rev-vdW-DF2 gives Ge3 S2 Se1 Sn1 Te1 [Pm] (2 + 2 superlattice) a mean interatomic distance between selenium and its 3 nearest neighbouring atoms of 2.653 Å and a mean interatomic distance between tellurium and its 3 nearest neighbouring atoms of 2.827 Å. DFT-PBEsol predicts that ZrSnSe2S2 [Cmmm] (1 + 1 superlattice) has a mean interatomic distance between selenium and its 3 nearest neighbouring atoms of 2.647 Å. DFT-PBEsol gives In1 S1 Se1 Ta1 [Pmc2₁] (2 + 2 superlattice) a mean interatomic distance between selenium and its 3 nearest neighbouring atoms of 2.569 Å. DFT-PBEsol gives strontium selenite [P2₁/m] a mean interatomic distance between selenium and its 3 nearest neighbouring atoms of 1.713 Å. PBE+D3(BJ) predicts that HfZrSeSTe2 [Pm] (1 + 1 superlattice) has a mean interatomic distance between selenium and its 3 nearest neighbouring atoms of 2.660 Å and a mean interatomic distance between sulfur and its 3 nearest neighbouring atoms of 2.540 Å.